DFT results

Compound & Space group & Method & Remark & Enthalpy of formation [eV/atom] \\
\hline
CuOSc$_{3}$ & P4/mbm, #127 & MACE-MPA-0 (machine-learned potential) & - & -1.39 \\
In2AgAu3Sn3 & P3m1 & vdW-DF2 & doubtful: it includes the strain energy of another functional's geometry & 0.02 \\
CN$_{2}$NbTi$_{3}$ & Imm2, #44 & MS-B86bl & doubtful: it includes the strain energy of another functional's geometry & -1.13 \\
CaZnSeTe & R3m & GGA-PBEsol & - & -0.84 \\